Computed values

Al(MeCp)I2 adsorbed on Al-terminated D023-ZrAl3(110) by r2SCAN+rVV10//rev-vdW-DF2 (remark: the same calculation in rev-vdW-DF2 missed its lab check; some starts fell apart, so it may be short-lived) -> adsorption energy (negative if bound) -2.45 eV, formation energy (against Al(s), CH4(g), HI(g) and H2(g)) 2.52 eV
4H-silicon carbide, complex of a vanadium dopant on a Si site and interstitial C, 4H polytype, charge 0, spin 1/2, on the quasi-cubic site of Si, about Cs symmetry, nucleus: C with 1 C at 1.34 Å, 1 Si at 1.75 Å and 1 V at 1.87 Å, part of the defect, 1.87 Å from the atom with the most spin by HSE06 -> principal ¹³C hyperfine value (smallest in size) 9.77 MHz, principal ¹³C hyperfine value (middle in size) -11.6 MHz, principal ¹³C hyperfine value (largest in size) -16.6 MHz, core-polarization part of the isotropic ¹³C hyperfine coupling -6.92 MHz
α-In₂Se₃-type monolayer Ga₂SSe₂ (Se-Ga-S-Ga-Se, bottom to top), relaxed from a polar start, fourfold metal below and sixfold above by r2SCAN+rVV10 (remark: not checked against measurements) -> thickness between its outer atomic planes 6.09 Å, height of the middle anion above the metals' mean 0.342 Å, out-of-plane 2D polarization (positive upward) -12.34 pC/m, electrostatic potential step (vacuum above minus below) -1.393 V
a free-standing (-111) film of 6 cation layers cut from monoclinic (P21/c) HfO2, with 2 H2O taken up on each face, doped with 1 Ti for Hf per 44 Å² cell, dopants in the outermost cation layer by one-shot HSE06 on r2SCAN+rVV10 orbitals and geometries (remark: not checked against measurements) -> solution energy (taking up rutile TiO2 and giving off monoclinic HfO2) 0.264 eV per Ti
β-silicon nitride, Ti–vacancy complex (TiSi–VN), on the N site with 3 Si neighbours at a mean 1.73 Å, net spin 0 μB at charge +3 and 1 μB at charge +2, in a metastable form at charge +3 by r2SCAN (remark: one charge is never the lowest (negative U); one charge would lose its carrier to a band; such values missed their lab check) -> effective phonon energy (charge +3, along the +3/+2 configuration coordinate) 27 meV, relaxation energy (charge +2, from the geometry of charge +3) 1.17 eV, Huang Rhys factor (charge +2, from the geometry of charge +3) 30, effective phonon energy (charge +2, along the +3/+2 configuration coordinate) 35 meV, emission width at 0 K (electron capture at charge +3) 0.46 eV
diffusion of S within the plane of the Σ3 (112)/[1-10] symmetric tilt GB of FCC Ir by r2SCAN (remark: this method missed its lab check) -> energy of the substitutional S above the most stable state of S there 0.00 eV, energy of the pair of substitutional S and a vacancy on Ir sites above the most stable state of S there 0.62 eV, energy of the S interstitial or interstitialcy above the most stable state of S there 0.71 eV
interstitial Bi in amorphous Ti₄₂Si₈N₅₀, relaxed from the largest voids, mean over sites by PBEsol on r2SCAN geometries (remark: not checked against measurements; a learned potential made the glass) -> solution energy (against bulk Bi) 0.52 eV
2H-WSe₂ (P63/mmc) with a substitutional Cl_Se density of 6.7×10²⁰ cm⁻³ (2.08% of the Se sublattice), bulk layered crystal, periodic array of neutral dopants, at the undoped r2SCAN+rVV10 lattice, no spin-orbit coupling by HSE06 on r2SCAN+rVV10 geometries (remark: this method missed its lab check; the sampled k-points may miss some valleys) -> optical effective mass of the electrons 0.567 m_e, unscreened plasma energy 1.28 eV
N(CH₃)₃* → CH₃N(CH₂)CH₃* + H*, Al/Cu-terminated θ-CuAl₂(101) by r2SCAN+rVV10//rev-vdW-DF2 (remark: the same calculation in rev-vdW-DF2 missed its lab check) -> activation barrier from the adsorbed reactant 1.48 eV, energy of the transition state relative to the gas-phase reactant 0.23 eV
pristine (010) surface of β-Ga₂O₃, ordered monolayer of the carboxylic acid C9H18O2 (R-COOH → RCOO* + H*, R = octyl, H* on a surface anion) by r2SCAN+rVV10 on rev-vdW-DF2 geometries (remark: not checked against measurements; the uncoated surface has a lower, rebuilt form; a small difference, which magnifies errors) -> reaction energy per added molecule (on going from 1.46 to 2.91 per nm², negative if favourable) -2.6 eV, reaction energy per added molecule (on going from 2.91 to 4.37 per nm², negative if favourable) -2.8 eV
wurtzite aluminum nitride, Be–vacancy complex (BeAl–VN), charge -1, spin 1/2, about Cs symmetry by r2SCAN on HSE06 geometries -> net spin on all the Al atoms 0.71 electrons, net spin on all the Be atoms 0.00 electrons, net spin on all the N atoms 0.29 electrons
NiSi₂ (nickel disilicide) [Fm-3m], vacancy-mediated Bi diffusion, on Si's site, paired with a vacancy of Si by optB86b-vdW on r2SCAN geometries (remark: the same calculation in r2SCAN missed its lab check; an upper bound) -> activation energy of diffusion at a fixed vacancy concentration 0.56 eV
the reaction SiH3F* → SiH2F* + H* on Ni/Si-terminated NiSi(010) (axes b < a < c) by harmonic transition-state theory on rev-vdW-DF2 (remark: this method missed its lab check on barriers; the barrier may be too low, as DFT didn't follow the whole path) -> log10 of the forward rate constant in s⁻¹ (200 °C) 12.1, log10 of the forward rate constant in s⁻¹ (300 °C) 12.3, log10 of the forward rate constant in s⁻¹ (400 °C) 12.4, log10 of the reaction probability per collision from the gas (300 °C) 0.0
the reaction Rh(EtCp)(cod)* → Rh(cyclo[C(CHCH3)CHCHCHCH])(cod)* + H* on Rh(111) precovered with 5.7 CO per nm², 1.57 nm² cell, cod: 1,5-cyclooctadiene by r2SCAN+rVV10//rev-vdW-DF2 (remark: the same calculation in rev-vdW-DF2 missed its lab check on clean surfaces' barriers; any barrier to entering the layer is left out; the slab's lower magnetic state isn't used) -> energy of the transition state relative to the gas-phase reactant -2.83 eV
AlH(CH₃)₂Cl* + NiCl* → Al(CH₃)₂Cl* + NiHCl* step on the (100) surface of NiAl with Al termination by harmonic transition-state theory on optB88-vdW//rev-vdW-DF2 (remark: the same calculation in rev-vdW-DF2 missed its lab check on barriers; further bonds break past the saddle) -> log10 of the backward rate constant in s⁻¹ (300 °C, per site at unit coverages) 5.4
ferroelectric o-phase (Pca21) HfO₂ (001) layer between two grounded Ti-terminated TiN (111) contacts, 8 cation planes thick, rock-salt TiN strained to fit the film, abrupt single-domain model, polarization counted from cubic fluorite, with 1/2 O removed and 1/2 N added for each outermost cation at its top interface, polarized away from the top interface by TASK on r2SCAN+rVV10 geometries (remark: not checked against measurements) -> shift of the top interface's electron barrier from the stoichiometric interface's 0.41 eV